Computed values

compound & symmetry & functional & bulk modulus [GPa] \\
\hline
CaPtSn & P2$_{1}$3, No. 198 & PET-OMat-S (machine-learned potential) & 45 \\
Sr$_{4}$SbAsBr$_{2}$ & I-4m2, No. 119 & SOGGA & 30 \\